| Formula | Space group | Case | Method | Remark | Result | experiment |
|---|---|---|---|---|---|---|
| rock-salt InP | Fm-3m | (001) surface, 13.6 Å film | PBE | - | WF 4.60 eV | InP (zincblende, F-43m): work function 4.65 eV (5e+15 carriers per cm³, 300 K, n-type, photoemission) |
| C4GeSi3Sn2(11-20) | R3m | 3.4 Å film | PBEsol | - | E_surf 1.09 J/m2 | - |
| Bi2Sb4Se6Te3 | C2/m | - | PET-OMat-S+D3(BJ) (machine-learned potential) | without LO-TO splitting | highest phonon wavenumber at q = 0 (without LO–TO splitting) 177 1/cm | - |
| Hf2TiC3 | I4/mmm | (110) surface, 11.3 Å film | PET-MAD-S 1.6 (machine-learned potential) | - | E_surf 1.81 J/m2 | - |
| C7Si6Sn | R3m | - | PBE | doubtful: it includes the strain energy of another functional's geometry | ΔE_f -0.03 eV atom⁻¹ | - |
| Bi2GeS2Te2 | R3m | ultrathin sheet, 1 layer | PBE | doubtful | electron affinity χ 5.22 eV | - |
| orthorhombic zinc germanium nitride(100) | - | 13.6 Å film | PBEsol | - | electron affinity χ 4.51 eV | - |
| Al2InN5Sc2 | C2/m | point defect Si_N (next to 1 Al, 2 In and 3 Sc), 1 in 15 | PBEsol | - | lattice parameter along the a axis 10.23 Å; cell length b 3.141 Å; length of lattice vector c 7.835 Å; avg. dopant–NN distance (6 neighbors) 2.442 Å; per-atom volume change ΔV/V_0 6.160 % | - |
| ordered Ge2.5Si0.5N4 | Pm | point defect Se_N (site 2 of 8), 1 in 16 | r²SCAN | - | calculated max. energy gap near E_F 1.485 eV; calculated gap between the highest occupied and lowest unoccupied levels 0.000 eV | - |
| cuprous sulfide (Cu2S) | I41/amd | point defect As_S, 1 in 8 | LDA | doubtful | N(E) within ~0.4 eV of E_F 0.177 states/eV per atom | - |
| barium cuprate (BaCuO2) | Cmcm | (001)-oriented surface, 6.0 Å film | MACE-MPA-0 (machine-learned potential) | - | E_surf 0.63 J/m2 | - |
| BiSb3Te6 | Cm | neutral point defect v_Sb (site 1 of 3), 30-atom cell, from the pure elements | LDA | doubtful: it includes the strain energy of another functional's geometry | formation energy 1.92 eV | - |
| Cs2H4AsPO8 | Pm | - | PBEsol | doubtful: the cell and its end members may not have kept one structure | excess enthalpy over a mechanical mixture of P21/m CsH2PO4 and P21/m CsH2AsO4 2.352 meV atom⁻¹ | - |
| AlN | F-43m | (110) surface, 12.4 Å film | PBEsol | - | E_surf 2.44 J/m2 | - |
| ordered Ge0.5Sn2.5N4 | F-43m | neutral point defect v_N (next to 4 Sn), 28-atom cell, from the pure elements | LAK | doubtful: it includes the strain energy of another functional's geometry | formation energy 2.24 eV | - |
| ordered Ge0.75Si0.25O2 | Cmmm | point defect As_O (site 3 of 3), 1 in 16 | PBE | - | substitution energy E_sub 6.40 eV | - |
| C3Ge2PbSi3Sn3 | Cm | - | r²SCAN | - | mean atomic volume 19.9 Å³/atom | - |
| MoN2Ta | P3 | point defect In_Mo (site 2 of 3), 1 in 9 | r²SCAN | - | substitution energy E_sub 1.86 eV | - |
| L12 Ag3Au | Pm-3m | - | r²SCAN+rVV10 | - | K_0 126 GPa | - |
| GaPt9Sn2 | P-3m1 | - | PBEsol | - | mean atomic volume 15.6 Å³/atom | - |
| Al5CuMoW | P4/mmm | point defect Ta_Mo, 1 in 4 | revPBE | - | N(E) within ~0.4 eV of E_F 0.196 states/eV per atom | - |
| Al7As3P4 | R3m | neutral point defect v_As (site 2 of 3), 42-atom cell, from the pure elements | PET-OMat-S (machine-learned potential) | - | formation energy 3.49 eV | - |
| CdHgSTe | P3m1 | - | Stillinger-Weber (force field) | - | mean atomic volume 29.1 Å³/atom | - |
| Bi2O2Te | I4/mmm | (101) surface, 11.4 Å film | r²SCAN+D4 | - | ionisation energy 4.14 eV | - |
| ordered GaSe0.5S0.5 | P3m1 | ultrathin sheet, 2 layers | PBE+D3 | doubtful | electron affinity χ 4.25 eV | - |
| 1T-SnSe2 | P-3m1 | sheet, 2 layers | LDA | - | electron affinity χ 5.55 eV | SnSe2 (P-3m1): electron affinity 5.18 eV (n-type) |
| GaNPSc | I-4m2 | - | PBE | - | mean atomic volume 14.9 Å³/atom | - |
| rocksalt manganese monoxide(001) | Fm-3m | 10.8 Å film | PBEsol | not the ground state | N(E) within ~0.2 eV of E_F 0.433 states/eV per atom; spin polarization near E_F 24.60 %; maximum spin magnetic moment on a single atom 4.277 μB | - |
| C3NbTa2 | P-3m1 | neutral point defect v_Ta, 24-atom cell, from the pure elements | PET-OMAD-S (machine-learned potential) | - | formation energy 4.59 eV | - |
| perovskite sodium magnesium fluoride(100) | Pnma | 5.5 Å film | r²SCAN | - | electron affinity χ 1.50 eV | - |
| orthorhombic nickel germanide(001) | - | 11.5 Å film | PBEsol | - | WF 4.45 eV | - |
| ordered Hf0.5Zr0.5S2 | C2/m | - | MACE-MPA-0+D3(BJ) (machine-learned potential) | - | ΔE_f -1.67 eV atom⁻¹ | - |